First-principles data

Crystal  Space group  Method  Remark  Result
trigonal CsNaPRb  P$\bar{3}$m1, trigonal  r2SCAN+rVV10  -  magnitude of e²qQ/h at the Rb site 4.44 MHz; highest Rb NQR frequency 2.22 MHz; EFG V$_{zz}$ (Na) 2.14 ×10²¹ V/m²; η$_{Q}$(Na) 0.00; magnitude of e²qQ/h at the Na site 5.39 MHz; highest Na NQR frequency 2.70 MHz
monoclinic HfRhTi$_{4}$  C2/m, monoclinic  r2SCAN  With all its spins parallel, the crystal lies 2.7 meV per spin above this order in r2SCAN, which is far less than in the model. So its spins don't follow the model, and none of these values can be relied on  Néel point 61 K; mean-field transition temperature T$_{MF}$ 90 K; Curie–Weiss temperature -44 K; spin-wave bandwidth 167 meV; maximum magnon velocity 45 km/s; slowest magnon speed 23 km/s
tetragonal AgAl$_{4}$Ga$_{2}$La  P4/mmm, tetragonal  r2SCAN  -  gallium 4s occupation number per atom 1.0; barycentre of the filled part of the Ga 4s band referenced to the Fermi energy -7.56 eV; gallium 4p occupation number per atom 2.4; barycentre of the filled part of the Ga 4p band referenced to the Fermi energy -3.47 eV; aluminum 3p occupation number per atom 2.1; barycentre of the filled part of the Al 3p band referenced to the Fermi energy -3.91 eV
tetragonal Al$_{4}$Co$_{2}$Fe  I4/mmm, tetragonal  r2SCAN  -  Fe magnetic moment -1.49 Bohr magnetons; Co magnetic moment 0.87 Bohr magnetons